First-principles data

aqueous [Co(C2H3O2)(H2O)5]²⁺, octahedral, singlet, ligand bound by 1 carboxyl O; ligand, in any protonation state: acetate / ωB97M-V/SMD//B3LYP-D4 with no outer waters / Wiberg bond index between Co and the carboxyl O of the ligand 0.47 / lowest Co–O(H2O) WBI 0.30 / largest Co–water Wiberg bond order 0.41
aqueous [Co(C4H4O4)(H2O)5], octahedral, quartet, ligand bound by 1 carboxyl O; ligand, in any protonation state: succinate / ωB97M-V/SMD//B3LYP-D4 with no outer waters / Wiberg bond index between Co and the carboxyl O of the ligand 0.20 / lowest Co–O(H2O) WBI 0.15 / largest Co–water Wiberg bond order 0.17
aqueous [Co(C6H4NO2)(H2O)4]⁺ ion, octahedral, quartet, ligand bound by 1 carboxyl O and 1 ring N; ligand, in any protonation state: picolinate / ωB97M-V/SMD//B3LYP-D4 with no outer waters / Wiberg bond index between Co and the carboxyl O of the ligand 0.19 / Wiberg index of the bond between cobalt and the ligand's endocyclic nitrogen 0.21 / Wiberg bond order between Co and coordinated water 0.15